Task: estimate the PET-MAD-S 1.6 (machine-learned potential) result for a neutral Ge-on-Pt antisite in cubic IrPtGe [F-43m] (24-atom supercell, elemental reference states).
Answer: formation energy 2.12 eV

Q: What does MACE-MPA-0+D3(BJ) (machine-learned potential) give for a neutral Li interstitial defect in trigonal NbVI6 [P-31m] (24-atom supercell, elemental reference states)?
A: The formation energy is -1.42 eV.

Q: What does PET-OMAD-S (machine-learned potential) give for a neutral Ir monovacancy in orthorhombic HfIrGe [Pnma] (24-atom supercell, elemental reference states)?
A: The formation energy is 1.94 eV.

Q: What does LDA give for a neutral H interstitial defect in tetragonal ordered Rb0.5Na0.5TaO3 [P4/mmm] (30-atom supercell, elemental reference states) (remark: doubtful: it includes the strain energy of another functional's geometry)?
A: The formation energy is 0.38 eV.

Task: estimate the r2SCAN result for a neutral Mn vacancy (next to 2 Mn and 10 Pt) in Mn3Pt5 [P2/m] (32-atom cell, Mn-rich).
Answer: formation energy 2.63 eV

Task: estimate the PBEsol result for a neutral Pt vacancy (site 2 of 3) in Ba2Pt5Ga4 [Fmmm] (33-atom cell, from the pure elements).
Answer: formation energy 1.68 eV

Task: estimate the PET-OMat-S (machine-learned potential) result for a neutral As-on-Ga antisite (next to 3 As and 1 Sb) in triclinic ordered In0.5Ga0.5As0.5Sb0.5 [P1] (32-atom supercell, elemental reference states).
Answer: formation energy 1.24 eV

Task: estimate the PET-OMAD-S (machine-learned potential) result for a neutral H interstitial defect in trigonal Sc4Ga2CN [P-3m1] (32-atom supercell, elemental reference states).
Answer: formation energy -0.41 eV

Task: estimate the HSE06 result for a neutral Y monovacancy (12-fold site) in monoclinic Y3Ru3Zn8 [C2/m] (28-atom supercell, elemental reference states) (remark: doubtful: it includes the strain energy of another functional's geometry).
Answer: formation energy 2.95 eV

Task: estimate the PBEsol result for a neutral Sn monovacancy (site 2 of 4) in trigonal ordered Sn0.25Ge0.6875Si0.0625 [P3m1] (48-atom supercell, elemental reference states).
Answer: formation energy -0.45 eV

Task: estimate the BLYP result for a neutral S-on-Tl antisite in tetragonal Fe2TlS2 [I4/mmm] (25-atom supercell, elemental reference states) (remark: doubtful: it includes the strain energy of another functional's geometry).
Answer: formation energy 0.57 eV

Task: estimate the optB88-vdW result for a neutral Si monovacancy (next to 3 Ge and 1 Si) in monoclinic Sn5Ge4Si3 [Cm] (36-atom supercell, elemental reference states) (remark: doubtful: it includes the strain energy of another functional's geometry).
Answer: formation energy -0.53 eV